- initially bare GaN(10-10), after replacing 2 N by 3 O at 1.0 places per nm², 0.99 nm² cell: HSE06//r²SCAN+rVV10 VBM of the upper half of the slab vs. vacuum -6.76 eV, CBM of the slab's upper half vs. vacuum -3.99 eV
- Ge(110), with one H on each top Ge atom, after replacing 6.6 H per nm² by Br, 1.36 nm² cell: HSE06//r²SCAN+rVV10 (remark: r2SCAN+rVV10 missed its lab check on level shifts) VBM of the upper half of the slab vs. vacuum -5.92 eV, CBM of the slab's upper half vs. vacuum -4.52 eV
- a rearranged form of fluorinated hexagonal La2O3(0001), with F, after replacing 2.5 O per nm² by 2 F each, 1.20 nm² cell: r²SCAN+rVV10 (remark: a rebuilt layer, which a real surface needn't reach) VBM of the upper half of the slab vs. vacuum -6.61 eV, CBM of the slab's upper half vs. vacuum -1.28 eV
- AlN(101̄0) + 13.0 Cl/nm² (adsorbed on the bare surface), simulation cell with a 0.93 nm² cross-section parallel to the surface: HSE06//r²SCAN+rVV10 (remark: a rebuilt layer, which a real surface needn't reach) VBM of the upper half of the slab vs. vacuum -8.24 eV, CBM of the slab's upper half vs. vacuum -4.54 eV
- mixed H/I-terminated Si(110), made from the one-H-per-top-Si-atom surface by replacing 4.8 H per nm² with I, simulation cell with a 1.25 nm² cross-section parallel to the surface: HSE06//r²SCAN+rVV10 (remark: r2SCAN+rVV10 missed its lab check on level shifts) VBM of the upper half of the slab vs. vacuum -5.50 eV, CBM of the slab's upper half vs. vacuum -4.01 eV
- diamond(111), with one H on each top C atom, after adsorbing 4.6 H per nm², simulation cell with a 0.88 nm² cross-section parallel to the surface: r²SCAN+rVV10 (remark: a rebuilt layer, which a real surface needn't reach; this method missed its lab check on level shifts) VBM of the upper half of the slab vs. vacuum -3.86 eV, CBM of the slab's upper half vs. vacuum -0.85 eV
- a rearranged form of bare β-Si3N4(0001), after replacing 4.0 N per nm² by 3 Br each, 1.50 nm² cell: r²SCAN+rVV10 (remark: a rebuilt layer, which a real surface needn't reach) VBM of the upper half of the slab vs. vacuum -5.79 eV, CBM of the slab's upper half vs. vacuum -3.32 eV